| Formula | Space group | System | Functional | Remark | Principal ²⁹Si hyperfine value (smallest in size) [MHz] | Principal ²⁹Si hyperfine value (middle in size) [MHz] | Principal ²⁹Si hyperfine value (largest in size) [MHz] |
|---|---|---|---|---|---|---|---|
| diamond cubic silicon | - | complex formed by a substitutional B atom and a substitutional N atom (BSi–NSi), charge -1, spin 1/2, about C3v symmetry, nucleus: Si with 1 B at 2.01 Å and 3 Si at 2.36 to 2.38 Å, 2.01 Å from the atom with the most spin, mean of 3 alike | HSE06 | sensitive to the k-mesh; the isotropic part lacks core polarization | 27.1 | 27.8 | 29.4 |
| beta-silicon nitride | - | interstitial Ta (Taᵢ), charge +3, spin 1, about S6 symmetry, nucleus: Si with 4 N at 1.73 to 1.75 Å, 5.77 Å from the atom with the most spin, mean of 6 alike | HSE06 | the isotropic part lacks core polarization | -0.25 | -0.29 | -0.57 |
| 4H-silicon carbide | - | complex formed by a Cl substitutional on C and interstitial H (Cl_{C}–Hᵢ), 4H polytype, charge -1, spin 1/2, on the hexagonal site of C, about C1 symmetry, nucleus: Si with 3 C at 1.83 to 1.84 Å, 1 Cl at 2.47 Å and 2 Si at 2.64 Å, with the most spin | HSE06 | the isotropic part lacks core polarization | -59.2 | -59.3 | -190 |
| alpha-quartz SiO2 | P3221 | interstitial N, charge -2, spin 1/2, about C1 symmetry, nucleus: Si with 4 O at 1.68 to 1.74 Å and 1 N at 1.76 Å, 1.76 Å from the atom with the most spin | HSE06 | this charge is never the stable one; the isotropic part lacks core polarization | 29.2 | 38.8 | 40.1 |